Calculated properties

bilayer of GaSe-type GaInSe2 (Se-Ga-In-Se from the bottom) on SnSe2 midway between AbC AbbA and AbC BccB stacking, site order bottom to top, uppercase = anion, coherently strained layers; optB86b-vdW (remark: not checked against measurements; sensitive to the choice of valence shells); energy relative to AbC AbbA stacking: 24.34 meV per unit cell; perpendicular distance between facing atomic planes of neighbouring layers: 3.194 Å
bilayer of GaSe-type GaInS2 (S-In-Ga-S from the bottom) on SnS2 in AbC CaaC stacking, site order bottom to top, uppercase = anion, coherently strained layers; HSE06-D3(BJ) on r2SCAN+rVV10 geometries (remark: not checked against measurements; sensitive to the layer spacing, which this method didn't relax); energy relative to AbC AbbA stacking: 105.74 meV per unit cell
a bilayer of GaSe-type Ga2SSe (Se-Ga-Ga-S from the bottom) on HfS2 in AbC BccB stacking, sites lettered from the bottom, anions in capitals, strained to a common lattice; optB86b-vdW (remark: not checked against measurements; sensitive to the choice of valence shells); energy relative to AbC AbbA stacking: 12.22 meV per unit cell; perpendicular distance between facing atomic planes of neighbouring layers: 3.171 Å
a bilayer of GaSe-type GaInS2 (S-In-Ga-S from the bottom) on ZrS2 in AbC BccB stacking, sites lettered from the bottom, anions in capitals, strained to a common lattice; r2SCAN+rVV10 (remark: not checked against measurements); energy relative to AbC AbbA stacking: 9.06 meV per unit cell; perpendicular distance between facing atomic planes of neighbouring layers: 3.114 Å; Δφ (electrostatic potential in vacuum, above minus below): 416.3 mV; interlayer shear phonon frequency with the layers treated as rigid: 14.0 cm^-1; ω_LBM (rigid layers): 33.0 cm^-1; electron transfer from the bottom layer to the top layer: 0.09 ×10¹² cm⁻²